Computed values

α-cristobalite SiO2(101) with 4.9 single silanols per nm², I atom (in I2Sb; bonded to Sb; one of 2 alike) of the adsorbed product of the step O-H* + SbI3 → O-SbI2* + HI, coverage 0.61 per nm²
functional: r2SCAN on r2SCAN+rVV10 geometries
remark: the product may have lower forms; less sure, as electrons probably drifted into a level that the hole pulls down
Bader charge of I (with the core hole, counting its charge): 0.21 e
adsorbate's gain of Bader electrons with the core hole (which overstates the charge transfer): 0.15

NiSi (nickel monosilicide) (Pnma), point defect I_i, non-ground-state site, I on an Si site plus one Si antisite on the Ni sublattice, CN 5 Ni / 4 Si, host Ni displaced, d = 0.26 Å to nearest ideal Si site
functional: DFT-r2SCAN
Bader charge of I: -0.06 e
Bader volume of I: 19.6 Å³